Within LAK on r2SCAN geometries, an H atom (neighbours Ga at 1.56 Å (which has 4 O); nearest O at 2.82 and 2.83 Å) at an O vacancy holding one H (charge 0; as H on metal; the missing O was bonded to 2 Ga and 1 Zn; nearest metals Ga at 1.9 Å, Zn at 2.5 Å, Ga at 2.9 Å, Ga at 3.0 Å and In at 3.6 Å) in amorphous InGaZnO4 (remark: not checked against measurements; a learned potential made the glass; this form is never the stable one in HSE06) is found to have an isotropic hyperfine coupling a_iso(¹H) of 3.8 MHz, a principal ¹H hyperfine coupling constant of least magnitude of 2.4 MHz, a ¹H hyperfine coupling tensor principal component (intermediate in magnitude) of 2.7 MHz and an A_max(¹H) (hyperfine principal value of largest magnitude) of 6.3 MHz.
An H atom (neighbours Ga at 1.79 Å (which has 4 O); nearest O at 1.94 and 2.21 Å) at interstitial H (charge 0; as H on metal; nearest metals Ga at 1.8 Å, Ga at 2.5 Å, Ga at 2.5 Å, Ga at 2.8 Å and Ga at 3.0 Å) in amorphous Ga2O3 was studied in r2SCAN (remark: a learned potential made the glass; this form is never the stable one in HSE06), where its isotropic hyperfine coupling a_iso(¹H) equals 946 MHz, its principal ¹H hyperfine coupling constant of least magnitude equals 937 MHz, its ¹H hyperfine coupling tensor principal component (intermediate in magnitude) equals 946 MHz and its A_max(¹H) (hyperfine principal value of largest magnitude) equals 956 MHz.
An H atom (neighbours Ga at 1.62 Å (which has 3 O), Ga at 1.95 Å (3 O); nearest O at 2.70 and 2.72 Å) at an O vacancy holding one H (charge 0; as H on metal; the missing O was bonded to 3 Ga; nearest metals Ga at 1.7 Å, Ga at 2.2 Å, Ga at 2.3 Å, Zn at 3.2 Å and Ga at 3.5 Å) in amorphous Ga-Zn oxide (Ga:Zn = 5:1) was studied in r2SCAN (remark: not checked against measurements; a learned potential made the glass; this form is never the stable one in HSE06), where its isotropic hyperfine coupling a_iso(¹H) equals 40.4 MHz, its principal ¹H hyperfine coupling constant of least magnitude equals 28.3 MHz, its ¹H hyperfine coupling tensor principal component (intermediate in magnitude) equals 28.8 MHz and its A_max(¹H) (hyperfine principal value of largest magnitude) equals 64.1 MHz.
An H atom (neighbours Zn at 1.71 Å (which has 3 O), Zn at 1.72 Å (3 O); nearest O at 2.60 and 2.62 Å) at an O vacancy holding one H (charge 0; as H on metal; the missing O was bonded to 1 Ga and 3 Zn; nearest metals Ga at 1.7 Å, Zn at 2.0 Å, Zn at 2.0 Å, Zn at 2.2 Å and Zn at 3.1 Å) in amorphous gallium zinc oxide with an atomic Ga:Zn ratio of 1:5 was studied in LAK on r2SCAN geometries (remark: not checked against measurements; a learned potential made the glass; this form is never the stable one in HSE06), where its isotropic hyperfine coupling a_iso(¹H) equals 79.4 MHz, its principal ¹H hyperfine coupling constant of least magnitude equals 76.1 MHz, its ¹H hyperfine coupling tensor principal component (intermediate in magnitude) equals 76.2 MHz and its A_max(¹H) (hyperfine principal value of largest magnitude) equals 85.8 MHz.
Within LAK on r2SCAN geometries, an H atom (no metal; nearest O at 2.44 and 2.65 Å; H at 0.748 Å) at an O vacancy holding two H (charge +1; as H2; the missing O was bonded to 1 In, 1 Ga and 1 Zn; nearest metals Ga at 2.0 Å, Zn at 2.0 Å, In at 2.9 Å, Ga at 3.1 Å and Ga at 3.2 Å) in amorphous In-Ga-Zn-O (In:Ga:Zn = 1:2:1) (remark: not checked against measurements; a learned potential made the glass; this form is never the stable one in HSE06) is found to have an isotropic hyperfine coupling a_iso(¹H) of 45.3 MHz, a principal ¹H hyperfine coupling constant of least magnitude of 42.7 MHz, a ¹H hyperfine coupling tensor principal component (intermediate in magnitude) of 44.5 MHz and an A_max(¹H) (hyperfine principal value of largest magnitude) of 48.7 MHz.